1. Ba1 Bi2 Mn1 O1 Ti1 (Pmmm, orthorhombic): DFT (PBEsol) (remark: doubtful: it relaxed to a cell whose proportions differ from the given one's by over 8%) density of states within about 0.2 eV of the Fermi level 0.461 states/eV per atom, spin polarisation near the Fermi level 18.52 %, shear modulus (Hill average) 28.24 GPa, Young's modulus (Hill average) 73.86 GPa, largest spin moment on one atom 3.096 μB, Poisson's ratio (Hill average) 0.308
2. C3 Hf2 W1 (P3̄m1, trigonal): OFR2 (remark: doubtful: it includes the strain energy of another functional's geometry) formation energy -0.77 eV per atom
3. half-Heusler ScRhTe, +2.25% equibiaxial strain in (001): optB86b-vdW energy relative to the unstrained cell 11.09 meV/atom, mean in-plane stress, positive in tension 3.860 GPa
4. Ag2 S1 Se3 Si1 Sr1 (P1, triclinic): HSE06 hybrid DFT electron effective mass 0.21 electron masses